Calculations on an O$_{\mathrm{N}}$ center (site 2 of 2) in ZrSc$_{5}$N$_{6}$ (C2/m) (site fraction 1/18) with vdW-DF-C09 yield a density of states N(E) averaged over approximately E$_{F}$ ± 0.4 eV of 0.164 states/eV per atom.
With rVV10, we obtain for a La$_{\mathrm{Ta}}$ center in 2H-tantalum diselenide (site fraction 1/8) (remark: doubtful: the cells may differ in a second way, such as a distortion that only some of them made, so their differences needn't come from the stated change) a density of states N(E) averaged over approximately E$_{F}$ ± 0.4 eV of 0.577 states/eV per atom.
With PBEsol, we obtain for a V$_{\mathrm{Y}}^{×}$ center (next to 8 Mg and 6 Y) in ScY$_{3}$Mg$_{2}$ (P4/mmm) (54-atom simulation cell) a density of states N(E) averaged over approximately E$_{F}$ ± 0.4 eV of 1.319 states/eV per atom.
Calculations on PdPtHf$_{4}$ (P4/mmm) with HISS yield a density of states N(E) averaged over approximately E$_{F}$ ± 0.4 eV of 0.477 states/eV per atom.
Calculations on Ni$_{2}$Pd$_{4}$Fe$_{3}$ (C2/m) with PBEsol yield a density of states N(E) averaged over approximately E$_{F}$ ± 0.4 eV of 0.904 states/eV per atom, a spin polarization near E$_{F}$ of -55.57 % and a largest local magnetic moment (spin contribution) of 3.052 Bohr magnetons.
With OFR2, we obtain for an Y$_{\mathrm{Cr}}$ center (12-fold site) in delta-chromium (site fraction 1/32) a density of states N(E) averaged over approximately E$_{F}$ ± 0.4 eV of 0.922 states/eV per atom.
Calculations on ZrB$_{2}$ (zirconium diboride) (P$\bar{3}$m1) with LDA yield a density of states N(E) averaged over approximately E$_{F}$ ± 0.4 eV of 0.098 states/eV per atom.
With HSE06, we obtain for AgFe$_{2}$S$_{3}$ (Cmce) a density of states N(E) averaged over approximately E$_{F}$ ± 0.4 eV of 0.210 states/eV per atom.